DFT results

AgLa<sub>5</sub>S<sub>8</sub> (space group I-4), temperature: 300 | PET-MAD, anharmonic (SCPH), on a structure that the potential relaxed and DFT didn't | anharmonicity σ, without zero-point motion, at 300 K by SCPH in a learned potential 0.29